Calculated properties

rev-vdW-DF2//r2SCAN+rVV10 gives WF6 adsorbed on a full inhibitor layer of bis(dimethylamino)dimethylsilane (bound by SiMe2(NMe2)2 + H* → SiC4H12N* + C2H7N; 2.1 per nm²) on amorphous SiO2 with 4.1 OH per nm² (1.45 nm² cell) (remark: not checked against measurements; one patch of a glass that a learned potential made; the slab has a lower form) a molecular adsorption energy (negative if bound) of -0.36 eV.